First-principles data

* W₇Ge₃ in P4/nmm, No. 129: r2SCAN formation energy 0.08 eV/atom
* Ca5CAs2 in P21/c: r2SCAN formation energy -0.86 eV/atom
* Hf₂Au₂O₅ in C2/m, No. 12: r2SCAN formation energy -2.41 eV/atom
* ScLa₃As₄ in R-3m, No. 166: r2SCAN+rVV10 formation energy -1.73 eV/atom
* CdTe (cadmium telluride) in P6₄22, No. 181: r2SCAN+rVV10 formation energy -0.45 eV/atom [experimental value: CdTe (F-43m): formation enthalpy -102.6 kJ/mol (298 K)]
* HfY₂O₅ in P-1, No. 2: r2SCAN formation energy -3.80 eV/atom
* Ni₉Li₃₆Ge₂O₃₁ in C2, No. 5: r2SCAN+U formation energy -1.85 eV/atom
* NiCd₂O₃ in P-3m1, No. 164: r2SCAN+U formation energy -1.24 eV/atom
* Pb₄OS₃ in Pm-3m, No. 221: r2SCAN+rVV10 formation energy -0.62 eV/atom
* GaMn₃Ti₂ in P6₃/mmc, No. 194: PBEsol formation energy -0.33 eV/atom
* AlNi₆Ca₂O₁₄ in P2₁/m, No. 11: r2SCAN formation energy -1.62 eV/atom
* Li2NiPt6Ga3 in I4/mmm: PBEsol formation energy -0.64 eV/atom